r2SCAN+rVV10 gives trigonal Si3N4 (10-10) deposited on CuInS2 (110) an interfacial work of separation of 1.68 J/m^2, a shortest nearest-neighbour distance across the interface of 2.06 Å and an interface dipole Δ of -0.828 eV.

r2SCAN+rVV10 predicts that AlNbO4 (001) deposited on MgSe (100) has an interfacial work of separation of 0.352 J/m^2, a shortest nearest-neighbour distance across the interface of 2.31 Å and an interface dipole Δ of -0.760 eV.

r2SCAN meta-GGA gives Ti3Mg on an a-Al2O3 substrate (remark: a learned potential made the glass; this method failed a lab check: effective work function on HfO₂) a metal gate effective work function of 3.64 eV.

HSE06+SOC predicts that the In0.5Ga0.5P–In0.125Al0.375Ga0.5P heterointerface, (001) orientation, at the in-plane lattice constant of GaAs0.3125P0.6875 has an electron barrier from the first layer into the second layer of -0.148 eV, a hole barrier from the first layer into the second layer of 0.319 eV, a calculated E_g(first layer) of 2.02 eV and a calculated E_g(second layer) of 2.19 eV.